According to PBEsol, BIn2Sb3 [#44] (uniaxial strain ∥ [001]: -2.4%) has a computed band gap of 0.00 eV.
According to r²SCANh, zinc-blende AlN has a computed band gap of 4.63 eV. Experiment gives AlN (F-43m) a band gap of 5.34 eV (zinc blende, indirect).
According to PBEsol, AuLiO [#70] (P = 10 GPa) has a computed band gap of 0.00 eV.
According to r2SCAN, AgHf2InO6 [#121] has a computed band gap of 1.46 eV.
According to WC, TiSiO4 [Cmmm] has a computed band gap of 1.06 eV.
According to PBE0@PBE, La2O6W [#19] (uniaxial strain ∥ [010]: +1%) has a computed band gap of 5.90 eV.
At the LDA level, a sheet of GeSb2Se2Te2 shows a computed band gap of 0.29 eV.
At the PBE level, ScInAl2N4 [Aem2] shows a computed band gap of 2.24 eV.
According to HSE06, NbO8Sc2Ta [#3] (uniaxial strain ∥ [100]: +1.2%) has a computed band gap of 5.24 eV.
According to PBEsol, SnO2 [P42/nmc] (on the lattice of ZrO2) has a computed band gap of 0.95 eV. In the lab, unstrained SnO2 (P42/mnm) shows a band gap of 3.54 eV.
According to PBE+D3(BJ), InAlO3 [R32] (+1% biaxial strain in the (0001) plane, other dimensions held) has a computed band gap of 2.40 eV.
At the r²SCAN+rVV10 level, ReS2TaTe2 [#156] shows a computed band gap of 0.00 eV.
At the PBEsol level, CHfNZr [#187] (-3% (0001) biaxial strain) shows a computed band gap of 0.00 eV.
According to revPBE, Al2BiO6Ti [#146] (cell parameters taken from TiBiFe2O6) has a computed band gap of 0.00 eV.
According to r2SCAN, tetragonal As2BaFe2 [#139] (-1.2% (001) biaxial strain) has a computed band gap of 0.00 eV. Experiment gives unstrained As2BaFe2 (phase not stated) a band gap of 0 eV (a metal, no gap).
At the r²SCAN+rVV10 level, HfPtSe4 [#12] shows a computed band gap of 0.00 eV.
At the PBE+D3(BJ) level, AlB2N3 [#44] shows a computed band gap of 3.09 eV.
At the LAK level, Ba2LaTaO6 [Pmm2] shows a computed band gap of 3.53 eV.
At the RPBE level, AuBi2Ni [#164] shows a computed band gap of 0.00 eV.
At the GW (G0W0@PBE) level, 2H-Te2W [#194] shows a computed band gap of 1.10 eV. Experimentally, Te2W (1T', 6-layer polytype) has a band gap of 0.06 eV (quantum spin Hall monolayer on bilayer graphene/6H-SiC, ARPES).
At the LDA level, IrPt2NiSi2 [R-3m] shows a computed band gap of 0.00 eV.
At the r2SCAN level, AlLa2O6Sc [#123] (P = 2.5 GPa) shows a computed band gap of 3.41 eV.
According to PBEsol, HfO4Si [#109] (P = 20 GPa) has a computed band gap of 3.47 eV. Measurements on HfO4Si (amorphous) at ambient pressure find a band gap of 6.0 eV.
According to LDA, C7Ta6Zr [#166] (+1.5% (0001) biaxial strain) has a computed band gap of 0.00 eV.